At the DFT-PBEsol level, W randomly substituted for Rh in Rh [Fm-3m, no. 225] (5.8 defects per 100 lattice sites) shows a closest W···W contact of 2.82 Å, a smallest separation between any tungsten atom and its nearest rhodium neighbour of 2.57 Å and a closest Rh···Rh contact of 2.62 Å.